Calculated properties

Q: What does r2SCAN+rVV10 give for wurtzite GaN co-doped with Mg (12.5% of cation sites) and Ge (12.5% of cation sites) (fully relaxed, single Ga36Mg6Ge6N48 SQS, single domain)?
A: The piezoelectric tensor component e33 at fixed internal coordinates is -0.76 C/m², the internal-strain contribution to the piezoelectric constant e33 is 1.62 C/m² and the elastic stiffness coefficient C33, clamped-ion contribution is 444 GPa.

Task: estimate the r2SCAN+rVV10 result for lanthanum-doped wurtzite Al0.67Sc0.33N (8.33% of cation sites) ((0001)-oriented film at -3% biaxial strain, single Al28Sc16La4N48 special quasirandom structure, monodomain).
Answer: piezoelectric tensor component e33 at fixed internal coordinates -0.73 C/m², internal-strain contribution to the piezoelectric constant e33 2.45 C/m² and elastic stiffness coefficient C33, clamped-ion contribution 384 GPa

Q: What does r2SCAN+rVV10 give for Be-doped wurtzite AlN with 6.25% cation substitution and compensating N vacancies on 2.08% of N sites (fully relaxed, single Al45Be3N47 SQS, single domain)?
A: The piezoelectric tensor component e33 at fixed internal coordinates is -0.39 C/m², the internal-strain contribution to the piezoelectric constant e33 is 1.91 C/m² and the elastic stiffness coefficient C33, clamped-ion contribution is 459 GPa.

Task: estimate the r2SCAN+rVV10 result for Pca2₁ ZrO2 with 18.8% Cr on cation sites, compensated by vacancies on 4.69% of O sites (σ = 0, Zr26Cr6O61 SQS (one configuration), monodomain, direction 1 = longest axis, direction 3 = +P defined from the fluorite structure) (remark: the polar phase is strongly distorted).
Answer: piezoelectric tensor component e33 at fixed internal coordinates 0.50 C/m², internal-strain contribution to the piezoelectric constant e33 -2.21 C/m² and elastic stiffness coefficient C33, clamped-ion contribution 422 GPa

Task: estimate the r2SCAN+rVV10 result for wurtzite GaN co-doped with Ca (8.33% of cation sites) and Zr (8.33% of cation sites) ((0001)-oriented film at +2% biaxial strain, single Ga40Ca4Zr4N48 special quasirandom structure, monodomain).
Answer: piezoelectric tensor component e33 at fixed internal coordinates -0.77 C/m², internal-strain contribution to the piezoelectric constant e33 2.28 C/m² and elastic stiffness coefficient C33, clamped-ion contribution 376 GPa

Task: estimate the r2SCAN+rVV10 result for ZnO in the wurtzite structure ((0001) film with ε_xx = ε_yy = 0% in the film plane, single domain).
Answer: piezoelectric tensor component e33 at fixed internal coordinates -0.69 C/m², internal-strain contribution to the piezoelectric constant e33 2.01 C/m² and elastic stiffness coefficient C33, clamped-ion contribution 313 GPa

Q: What does r2SCAN+rVV10 give for polar orthorhombic HfO2 (space group Pca2₁) ((111) film, +2% biaxial strain, single domain, axis 1 = long axis, axis 3 ∥ P (fluorite reference))?
A: The piezoelectric tensor component e33 at fixed internal coordinates is 0.61 C/m², the internal-strain contribution to the piezoelectric constant e33 is -2.02 C/m² and the elastic stiffness coefficient C33, clamped-ion contribution is 437 GPa.

Task: estimate the r2SCAN+rVV10 result for Hf0.5Zr0.5O2 in the polar orthorhombic Pca2_1 structure with Al replacing 3.12% and Y replacing 3.12% of the cations, charge-balanced by vacancies on 1.56% of the O sites (σ = 0, Hf15Zr15AlYO63 SQS (one configuration), monodomain, direction 1 = longest axis, direction 3 = +P defined from the fluorite structure).
Answer: piezoelectric tensor component e33 at fixed internal coordinates 0.58 C/m², internal-strain contribution to the piezoelectric constant e33 -2.07 C/m² and elastic stiffness coefficient C33, clamped-ion contribution 436 GPa